Calculated properties

r2SCAN's bands fitted to HSE06's (without spin-orbit coupling) gives sulvanite-type Cu₃Se₄Ta (temperature: 300, bands: hse06, doping: 19) a HSE06 energy gap Eg of the underlying band structure (overlap taken as negative) of 2.53 eV.